Computed values

formula, space group, system, functional, remark, energy of substitution [eV]
LiB6C, Amm2, "Mg-on-Li substitution (MgLi), sublattice concentration 1/8", DFT-HSE06, doubtful: it includes the strain energy of another functional's geometry, 1.97